Simulation summary

Within LAK with a full core hole on r2SCAN geometries, the O atom (of those within 4 Å) whose 1s level changes most at an O vacancy (charge +2) in amorphous indium gallium zinc oxide with an atomic ratio of In:Ga:Zn = 1:3:6 (remark: such values missed their lab check; a learned potential made the glass; some sites aren't minima in HSE06; most sites include a lasting rearrangement of the glass) is found to have an O K-edge absorption centroid shift relative to the same atom without the defect, averaged over 37 sites of -0.09 eV, an O K-edge absorption centroid shift relative to the same atom without the defect, minimum over 37 sites of -0.76 eV, a shift of the intensity-weighted mean energy of the oxygen K-edge absorption from the same atom's defect-free value, maximum over 37 sites of 0.39 eV, a SD (1σ) of the shift in O K-edge XANES centroid energy over 37 sites of 0.26 eV, a site-averaged oxygen K-edge X-ray absorption centroid shift (4 sites bonded to 2 gallium and 1 zinc atoms, each referenced to the same atom without the defect) of -0.11 eV and a site-averaged oxygen K-edge X-ray absorption centroid shift (3 sites bonded to 2 gallium and 2 zinc atoms, each referenced to the same atom without the defect) of -0.41 eV. Within LAK with a full core hole on r2SCAN geometries, a hydroxyl's O at interstitial H (charge +1) in amorphous InGaZnO4 (remark: such values missed their lab check; a learned potential made the glass; some sites aren't minima in HSE06; some sites include a lasting rearrangement of the glass) is found to have an O K-edge absorption centroid shift relative to the same atom without the defect, averaged over 66 sites of 0.90 eV, an O K-edge absorption centroid shift relative to the same atom without the defect, minimum over 66 sites of 0.37 eV, a shift of the intensity-weighted mean energy of the oxygen K-edge absorption from the same atom's defect-free value, maximum over 66 sites of 1.49 eV and a SD (1σ) of the shift in O K-edge XANES centroid energy over 66 sites of 0.20 eV. Within r2SCAN with a full core hole, the O atom (of those within 4 Å) whose 1s level changes most at an O vacancy (charge 0) in amorphous In-Ga oxide (In:Ga = 1:1) (remark: such values missed their lab check; a learned potential made the glass; some sites may ionize in a larger cell; some sites aren't minima in HSE06; some sites include a lasting rearrangement of the glass) is found to have a site-averaged oxygen K-edge X-ray absorption centroid shift (3 sites bonded to 2 indium and 2 gallium atoms, each referenced to the same atom without the defect) of -0.34 eV, a per-atom defect-induced shift of the O K-edge centroid, averaged over the 3 O sites coordinated by 3 In of 0.18 eV, a site-averaged oxygen K-edge X-ray absorption centroid shift (3 sites bonded to 3 indium and 1 gallium atoms, each referenced to the same atom without the defect) of -0.16 eV and a site-averaged oxygen K-edge X-ray absorption centroid shift (5 sites bonded to 1 indium and 2 gallium atoms, each referenced to the same atom without the defect) of 0.07 eV. A hydroxyl's O at interstitial H (charge +1) in amorphous In-Zn-O with In:Zn = 1:2 was studied in r2SCAN with half a core hole (remark: such values missed their lab check; a learned potential made the glass; some sites aren't minima in HSE06; some sites include a lasting rearrangement of the glass), where its site-averaged oxygen K-edge X-ray absorption centroid shift (9 sites bonded to 1 indium and 2 zinc atoms, each referenced to the same atom without the defect) equals 1.42 eV and its per-atom defect-induced shift of the O K-edge centroid, averaged over the 6 O sites coordinated by 3 Zn equals 1.52 eV. A hydroxyl's O at interstitial H (charge +1) in amorphous Ga-Zn oxide (Ga:Zn = 1:2) was studied in LAK with a full core hole on r2SCAN geometries (remark: such values missed their lab check; a learned potential made the glass; most sites include a lasting rearrangement of the glass), where its O K-edge absorption centroid shift relative to the same atom without the defect, averaged over 27 sites equals 0.86 eV, its O K-edge absorption centroid shift relative to the same atom without the defect, minimum over 27 sites equals 0.31 eV, its shift of the intensity-weighted mean energy of the oxygen K-edge absorption from the same atom's defect-free value, maximum over 27 sites equals 1.24 eV, its SD (1σ) of the shift in O K-edge XANES centroid energy over 27 sites equals 0.24 eV, its site-averaged oxygen K-edge X-ray absorption centroid shift (7 sites bonded to 1 gallium and 1 zinc atoms, each referenced to the same atom without the defect) equals 0.91 eV and its site-averaged oxygen K-edge X-ray absorption centroid shift (6 sites bonded to 1 gallium and 2 zinc atoms, each referenced to the same atom without the defect) equals 0.88 eV. Within r2SCAN with a full core hole, the O atom (of those within 4 Å) whose 1s level changes most at an O vacancy (charge 0) in amorphous Ga-Zn oxide (Ga:Zn = 1:5) (remark: such values missed their lab check; a learned potential made the glass; some sites include a lasting rearrangement of the glass) is found to have an O K-edge absorption centroid shift relative to the same atom without the defect, averaged over 28 sites of 0.03 eV, an O K-edge absorption centroid shift relative to the same atom without the defect, minimum over 28 sites of -0.27 eV, a shift of the intensity-weighted mean energy of the oxygen K-edge absorption from the same atom's defect-free value, maximum over 28 sites of 0.34 eV, a SD (1σ) of the shift in O K-edge XANES centroid energy over 28 sites of 0.15 eV, a site-averaged oxygen K-edge X-ray absorption centroid shift (8 sites bonded to 1 gallium and 2 zinc atoms, each referenced to the same atom without the defect) of 0.10 eV and a site-averaged oxygen K-edge X-ray absorption centroid shift (6 sites bonded to 1 gallium and 3 zinc atoms, each referenced to the same atom without the defect) of -0.11 eV.